Calculated properties

MgLa3 (space group Pm-3m, No. 221), (111) facet / r²SCAN / surface energy: 0.77 J/m²
Nb (space group Im-3m), (321) surface / r²SCAN / surface energy: 2.42 J/m²; vs expt.: Nb (Im-3m): mean surface energy 2.1 J/m² (high temperature, printed temperature unit doubtful)
B2 ZnCu, (100) facet / r²SCAN / surface energy: 1.60 J/m²
cubic Laves phase Os2La, (110) facet / r²SCAN / surface energy: 1.58 J/m²
InCuTe2 (space group I-42d, No. 122), (102) facet / r²SCAN / surface energy: 0.38 J/m²
WNiIr (space group Imm2), (001) surface, no spin / r²SCAN / surface energy: 3.04 J/m²
Mn3SbN (space group P-4m2), (111) surface / r²SCAN / surface energy: 0.98 J/m²
rock salt SnSe (space group Fm-3m, No. 225), (111) facet / GGA-PBE / surface energy: 0.22 J/m²
InMgSc (space group P3m1, No. 156), (01-12) facet / r²SCAN / surface energy: 0.95 J/m²
W4CoOs (space group I422), (211) surface, no spin / r²SCAN / surface energy: 3.06 J/m²
CsCl-type InLa, (111) facet / r²SCAN / surface energy: 0.91 J/m²
Ru2YGe2 (space group I4/mmm, No. 139), (001) facet, another cut / r²SCAN / surface energy: 1.37 J/m²
Mo3V (space group P4/mmm, No. 123), (102) facet / r²SCAN / surface energy: 3.05 J/m²
TiMg2O4 (space group Pnma, No. 62), (120) facet / r²SCAN / surface energy: 1.29 J/m²
D022 Pt3V (space group I4/mmm, No. 139), (112) facet / r²SCAN / surface energy: 1.90 J/m²
FeOCl-type ZrNI, (001) facet / r2SCAN+D4 / surface energy: 0.09 J/m²
Mn2CN3 (space group R-3m, No. 166), (11-20) facet / r²SCAN / surface energy: 0.87 J/m²
CuOsSc2 (space group Fm-3m, No. 225), (111) facet / r²SCAN / surface energy: 1.67 J/m²
Ir2YB2C (space group I4/mmm, No. 139), (112) facet / r²SCAN / surface energy: 1.70 J/m²
CsRbBr (space group P3m1), (0001) surface / r2SCAN+rVV10 / surface energy: 0.17 J/m²
Zr6CoTl2 (space group P-62m), (11-20) surface / r²SCAN / surface energy: 1.41 J/m²
TlCd2Zr (space group P4/mmm, No. 123), (100) facet / r²SCAN / surface energy: 1.29 J/m²
Pd2ScSi2 (space group I4/mmm, No. 139), (103) facet / r²SCAN / surface energy: 1.35 J/m²
YPd3B (space group Pm-3m), (211) surface / r²SCAN / surface energy: 1.42 J/m²